Task: estimate the DFT (r2SCAN) result for Co4 Na1 O8 [I4/m, No. 87].
Answer: theoretical density 5.25 g/cm^3, E_compound − E_competing phases -33 meV atom⁻¹, cohesive energy per atom 4.62 eV/atom and total DOS at the Fermi energy 0.20 per eV per atom